Crystal; System; Functional; Remark; Result
amorphous Si3N4 with 4.3 NH2 and 4.3 NH per nm²; "surface N atom (bonded to 2 H and Si, and to Al of the adsorbate; 0.9 Å below the adsorbate-free surface's top heavy atom) beside intact adsorbed AlMe3, coverage 0.86 per nm²"; r²SCAN ΔSCF on r²SCAN+rVV10 geometries; "its lab check passed, but had no case like this; one small patch, and a learned potential made the glass; the surface is metastable, as it has a lower form"; "N 1s XPS peak position on a binding-energy scale zeroed at the adsorbate-free surface's vacuum level and calibrated with one measured line 403.30 eV; ΔBE(N 1s) vs. the substrate peak 2.28 eV; N 1s initial-state shift vs. the substrate line 1.59 eV; final-state relaxation term in BE(N 1s) − BE(substrate N 1s) 0.69 eV"
a-SiO₂ (4.1 OH/nm²); N atom (bonded to 2 C and Hf, and to Si of the surface) of intact adsorbed Hf(NEtMe)4, coverage 0.69 × 10¹⁴ cm⁻²; r²SCAN ΔSCF on r²SCAN+rVV10 geometries; "its lab check passed, but had no case like this; one small patch, and a learned potential made the glass; the surface is metastable, as it has a lower form; at best metastable, as a reacted form is lower"; N 1s XPS peak position on a binding-energy scale zeroed at the adsorbate-free surface's vacuum level and calibrated with one measured line 404.45 eV